MoCo [Pmma]
functional: RPA@r²SCAN
remark: doubtful: it includes the strain energy of another functional's geometry
enthalpy of formation: 0.11 eV per atom

Al2C3N6 [R-3c]
functional: r²SCAN+SOC
mh* (harmonic average over directions): 1.346 m_0

AlMgPt6 [No. 225]
functional: r²SCAN+D3(BJ)-ATM+SOC
enthalpy of formation: -0.65 eV per atom

TiRhZn [P-3m1]
functional: PBEsol
remark: without LO-TO splitting
highest Γ-point phonon frequency: 277 cm^-1

Al3BP3Sb [No. 38]
functional: PBEsol
compression modulus: 87 GPa

MgLa2GeO6 [R-3]
functional: evGW@r²SCAN
calculated direct band gap: 8.539 eV

AgCuIn4 [No. 123]
functional: HSE06
remark: without LO-TO splitting
highest Γ-point phonon frequency: 160 cm^-1

Ag4CoFePd6 [No. 139]
functional: HSE12
remark: not the ground state
DOS within ~0.4 eV of EF: 0.278 states/eV per atom
spin polarization ratio near the Fermi energy: -25.61 %
largest on-site spin moment: 3.872 Bohr magnetons